First-principles data

## orthorhombic FeO<sub>10</sub>TaTi<sub>3</sub> [#74]
r²SCAN+U results
mass per unit volume: 5.02 g cm⁻³
energy above the convex hull of competing phases: 39 meV/atom

## rhombohedral AlCd<sub>7</sub>PTe<sub>31</sub>Zn<sub>24</sub> [#160]
HSEsol results
magnetization M: 0.00 μB per atom

## rhombohedral CoFe<sub>3</sub>Sc<sub>2</sub> [#166], ion: Fe, by: vacancy, directions: 1
a learned potential (on structures that it relaxed and DFT didn't) results
MLIP migration energy for vacancy-mediated Fe diffusion along the most favorable pathway: 1.00 eV

## Cu2CdSiSe2S2 [Pmn21]
r²SCAN+rVV10 results
bulk modulus K: 77 GPa